DFT results

compound; space group; functional; lightness (L*); redness (a*); b*; C* value in CIELAB color space
rhombohedral CaY2Ag2Al7; No. 166; r2SCAN; 82; -1; 2; 2
Sr2La3Si7; P-62m; r2SCAN; 76; -2; 6; 6
rhombohedral Mg3Ag4In; No. 166; r2SCAN; 85; -2; -8; 8
hexagonal TaCrGaC; No. 186; r2SCAN; 77; -2; 4; 4
SrAg2AlSi; Imm2; r2SCAN; 73; 5; -9; 10
monoclinic NiRuGe; No. 8; r2SCAN; 80; 0.00; 5; 5
orthorhombic Sc3RhIn2GaGe2; No. 38; r2SCAN; 76; -1; -3; 3
tetragonal La2RuAuC; No. 123; r2SCAN; 80; -1; 10; 10